First-principles data

- gaseous SrF2, name: strontium difluoride: ωB97X-D3(BJ) harmonic wave number ν̃ of vibration 1 of 3 in order of increasing energy 82 cm⁻¹, harmonic wave number ν̃ of vibration 2 of 3 in order of increasing energy 467 cm⁻¹, harmonic wave number ν̃ of vibration 3 of 3 in order of increasing energy 474 cm⁻¹
- NH2/H-terminated AlN(10-10) (one NH2 on each surface Al, one H on each surface N), gain peak (mostly the C-H stretch of CH2 bonded to C and N; the higher in wavenumber of 2 such) in the infrared difference spectrum (after less before, reacting groups only, field normal to the surface, 20 cm-1 line width) of the step N-H* + Hf(NEtMe)4 → N-Hf(NEtMe)3* + HNEtMe, 0.9 nm² per periodic cell: r2SCAN+rVV10 (remark: noisy force constants; the product may have lower forms) harmonic frequency 3015 cm⁻¹
- (0001) surface of β-Si3N4 bearing 6.0 NH2 and 6.0 NH per square nanometer, band of the Si-N stretch of NH2 bonded to Si (mixed with the motion of the slab's own bonds; 3 modes per cell) at the reacting site before the step N-H* + Hf(OMe)4 → N-Hf(OMe)3* + MeOH, 1.5 nm² per periodic cell: rev-vdW-DF2 (remark: such values missed their lab check in r2SCAN+rVV10) harmonic vibrational frequency (intensity-weighted average) 811 cm⁻¹
- cubic Sc2O3 (space group Ia-3), N on O's site next to a vacancy of Sc, charge +2, C1 symmetry, local vibrational mode: the 2nd highest of 3, an asymmetric O-N-O stretch: r²SCAN (remark: its lab check passed, but had no case like this) harmonic vibrational frequency 1227 cm⁻¹, harmonic wavenumber after ¹⁴N → ¹⁵N isotopic substitution at the defect N atom 1202 cm⁻¹, harmonic vibrational frequency with ¹⁸O substituted for ¹⁶O at an O site 1.27 Å from the defect N atom 1207 cm⁻¹
- α-cristobalite SiO2(101) surface with 4.9 NH2/nm², band of the bend of NH bonded to Hf and Si (one mode per cell) at the reacting site after the step N-H* + Hf(NEtMe)4 → N-Hf(NEtMe)3* + HNEtMe, 1.6 nm² per periodic cell: rev-vdW-DF2 (remark: such values missed their lab check in r2SCAN+rVV10; one of several forms of this termination; the product may have lower forms) harmonic frequency 1031 cm⁻¹
- adsorbate-free (-111) face of monoclinic-phase HfO2, band of the skeletal bend at Mo bonded to Cl and four O (mixed with the skeletal bend at Hf bonded to seven O; one mode per cell) at the reacting site after the step MoO2Cl2 → MoO2Cl* + Cl*, 1.3 nm² per periodic cell: GGA-PBEsol (remark: such values missed their lab check in r2SCAN+rVV10; the product may have lower forms) harmonic frequency 476 cm⁻¹
- 4H-SiC (space group P63mc), Mg on Si's site next to Si on C's site, 4H polytype, charge 0, C3v symmetry, local vibrational mode: the 2nd highest of 2, mostly of atoms other than the defect's Mg, 2-fold degenerate, in a phonon gap: HSE06 at r2SCAN's lattice (remark: its lab check passed, but had no case like this) harmonic vibrational frequency 647 cm⁻¹
- hexagonal lanthanum(III) oxide (space group P-3m1), hydrogen-hydrogen pair (H_i–H_i), charge +2, at a 4-fold site of O, C1 but nearly Cs symmetry, local vibrational mode: the 3rd highest of 6, a bend or wag of H across its bond to O: r²SCAN harmonic vibrational frequency 1198 cm⁻¹, harmonic vibrational frequency of the doubly deuterated defect (both H → D) 855 cm⁻¹
- indium gallium zinc oxide (InGaZnO4) (space group P2/m), vacancy-hydrogen pair (V_Zn–H_i), Ga and Zn ordered in rows, charge -1, Cs symmetry, local vibrational mode: the highest of 3, mainly a stretch of O-H: PBEsol at r2SCAN's lattice harmonic vibrational frequency 3368 cm⁻¹
- H-covered Ge(001)-2×1, with its top layer of Si, band of the bend of H bonded to two Si (mixed with the bend of SiH bonded to two Ge; the higher in wavenumber of 2 such; one mode per cell) at the reacting site after the step H* + H* → H2(g) (with both atoms from the first of two neighbouring top atoms that aren't dimerised (SiH-H and SiH-H); each site atom also has an outer H), 2.6 nm² per periodic cell: GGA-PBEsol (remark: the product may have lower forms) harmonic frequency 724 cm⁻¹
- Si(110) slab with a single H atom adsorbed on every top-layer atom, band of the bend of SiH bonded to three Si (4 modes per cell) at the reacting site after the step Si-H* + SiMe3(NMe2) → Si-SiMe3* + HNMe2, 1.3 nm² per periodic cell: r2SCAN+rVV10 (remark: the product may have lower forms) harmonic vibrational frequency (intensity-weighted average) 628 cm⁻¹, harmonic wavenumber after deuteration (H → D) 470 cm⁻¹
- C (space group Fd-3m), interstitial H, charge -1, D3d symmetry, local vibrational mode: the 2nd highest of 2, a bend or wag of H across its bonds to C and C, 2-fold degenerate: r²SCAN harmonic vibrational frequency 1505 cm⁻¹, harmonic frequency from the reduced set of displacements used to compare functionals 1507 cm⁻¹
- amorphous Al2O3 surface model (OH coverage = 7.2 nm⁻²), band of the O-H stretch of OH bonded to Al (3 modes per cell), 1.1 nm² per periodic cell: GGA-PBEsol (remark: such values missed their lab check in r2SCAN+rVV10; one small patch, and a learned potential made the glass) harmonic vibrational frequency (intensity-weighted average) 3771 cm⁻¹
- gaseous Ir(CO)⁺, triplet, cation of: carbonyliridium: ωB97X-D3(BJ) harmonic wave number ν̃ of vibration 1 of 4 in order of increasing energy 395 cm⁻¹, harmonic wave number ν̃ of vibration 2 of 4 in order of increasing energy 396 cm⁻¹, harmonic wave number ν̃ of vibration 3 of 4 in order of increasing energy 490 cm⁻¹, harmonic wave number ν̃ of vibration 4 of 4 in order of increasing energy 2277 cm⁻¹
- hafnium orthosilicate (HfSiO4) (space group I41/amd), aluminum-hydrogen pair (Al_Si–H_i), charge 0, C1 symmetry, local vibrational mode: the highest of 4, mainly a stretch of O-H: HSE06 at r2SCAN's lattice (remark: rough, as the stretch pulls hard on its neighbours) harmonic vibrational frequency 3459 cm⁻¹
- wurtzite gallium(III) nitride, germanium-lithium pair (Ge_Ga–Li_Ga), charge -1, Cs symmetry, local vibrational mode: the 8th highest of 8, in a phonon gap: r²SCAN (remark: its lab check passed, but had no case like this) harmonic vibrational frequency 419 cm⁻¹, harmonic frequency with ⁶Li replacing ⁷Li at the defect's Li site 427 cm⁻¹, harmonic wavenumber after ¹⁴N → ¹⁵N isotope substitution at an N site 2.02 Å from the defect Li atom 415 cm⁻¹
- hydroxylated wurtzite ZnO(10-10) slab bearing 3.0 terminal OH groups, 3.0 bridging OH groups and 3.0 H2O molecules per square nanometer, band of the O-H stretch of hydrogen-bonded OH bonded to three Zn (4 modes per cell), 1.3 nm² per periodic cell: r2SCAN+rVV10 (remark: such values missed their lab check in r2SCAN+rVV10) harmonic vibrational frequency (intensity-weighted average) 3162 cm⁻¹, harmonic wavenumber after deuteration (H → D) 2307 cm⁻¹
- gaseous SbFCl, name: chlorofluoroantimony: ωB97X-D3(BJ) harmonic wave number ν̃ of vibration 1 of 3 in order of increasing energy 170 cm⁻¹, harmonic wave number ν̃ of vibration 2 of 3 in order of increasing energy 392 cm⁻¹, harmonic wave number ν̃ of vibration 3 of 3 in order of increasing energy 628 cm⁻¹
- anatase (titania), aluminum-hydrogen pair (Al_Ti–H_i), charge 0, C1 symmetry, local vibrational mode: the 2nd highest of 2, a bend or wag of H across its bond to O: r²SCAN harmonic vibrational frequency 980 cm⁻¹, harmonic vibrational frequency with ¹⁸O substituted for ¹⁶O at an O site 0.98 Å from the defect H atom 978 cm⁻¹
- gaseous YBr3, name: yttrium tribromide: ωB97X-D3(BJ) harmonic wave number ν̃ of vibration 1 of 6 in order of increasing energy 37 cm⁻¹, harmonic wave number ν̃ of vibration 2 of 6 in order of increasing energy 51 cm⁻¹, harmonic wave number ν̃ of vibration 3 of 6 in order of increasing energy 52 cm⁻¹, harmonic wave number ν̃ of vibration 4 of 6 in order of increasing energy 213 cm⁻¹, harmonic wave number ν̃ of vibration 5 of 6 in order of increasing energy 309 cm⁻¹, harmonic wave number ν̃ of vibration 6 of 6 in order of increasing energy 309 cm⁻¹
- bixbyite In2O3 (space group Ia-3), C on O's site next to interstitial H, charge -1, C1 symmetry, local vibrational mode: the highest of 4, mainly a stretch of C-H: PBEsol at r2SCAN's lattice harmonic vibrational frequency 2916 cm⁻¹